DFT results

monoclinic MnRuO4 (C2/m, monoclinic) | r2SCAN | largest spin moment on one atom 4.350 μB